cubic La$_2$O$_3$ in Ia-3, with the lattice vectors of Gd$_2$O$_3$; PBE0; calculated bandgap energy: 5.65 eV; vs experimental value: La2O3 (C-form, Ia-3): optical gap = 5.6 eV (film, onset of strong absorption, UV absorption edge)
MgCo3Ni3Sn6 in Cmm2, -1.6% biaxial strain in the (001) plane; PBE; calculated bandgap energy: 0.00 eV
rhombohedral SnSi$_{13}$ in R3, with the lattice vectors of GeSi$_{13}$; GFN1-xTB (tight binding); calculated bandgap energy: 0.48 eV
IrSi in Pm-3m, on the lattice of CoSi; PBEsol; calculated bandgap energy: 0.00 eV
rhombohedral NbSn$_3$O$_8$ in R-3m, 2.5 GPa; PBEsol; calculated bandgap energy: 0.00 eV
cubic MoGe in P2$_1$3, -1% biaxial strain parallel to (001); PBEsol; calculated bandgap energy: 0.00 eV
β-Ge3N4 in P63/m, -1% biaxial strain in the (0001) plane; HSE06@PBE; calculated bandgap energy: 3.34 eV
SnSe$_2$, nanosheet; HSE06; calculated bandgap energy: 1.51 eV